Compound; Case; Theory; Remark; Result
Ti single atom + V_S(top) in free-standing 1H-WS2 monolayer; at the saddle point for penetration through the sheet; r²SCAN+rVV10; -; "Δz from the sheet mid-plane (positive upward) 0.57 Å; QB(Ti) 1.19 e; Hirshfeld atomic spin moment, Ti 0.00 μ_B; net spin moment 0 μ_B; minimum Ti–W distance 2.41 Å; minimum Ti–S distance 2.42 Å"
Al single atom + V_S(top) in free-standing 1H-NbS2 monolayer; landing site when arriving from above; rev-vdW-DF2; the same calculation in r2SCAN+rVV10 missed its lab check; Δz from the sheet mid-plane (positive upward) 1.98 Å
one Sr atom on free-standing monolayer 1T-SnS2 with one S vacancy in the upper face; where it lands from above; r²SCAN+rVV10; this method missed its lab check; Δz from the sheet mid-plane (positive upward) 2.74 Å
one Ti atom on free-standing monolayer 1H-MoS2 with one S vacancy in the upper face; at the transition state for passing through; r²SCAN+rVV10; the top is a crossing of two electronic states; "Δz from the sheet mid-plane (positive upward) 0.53 Å; QB(Ti) 1.35 e; Hirshfeld atomic spin moment, Ti 0.48 μ_B; net spin moment 2 μ_B; minimum Ti–S distance 2.26 Å; minimum Ti–Mo distance 2.41 Å"